First-principles data

Crystal & Space group & Case & Theory & Mean atomic volume [Å³ per atom] \\
\hline
In4Te5O & Cm & - & PBEsol & 34 \\
Ti4CN3 & Cmmm & - & PBEsol & 9 \\
FeCo2PtNi4 & P-4m2 & - & PBEsol & 11 \\
Hf2TiVO8 (hafnium titanium vanadium oxide) & P2 & -2.4% axial strain in the [010] direction & PBEsol & 12 \\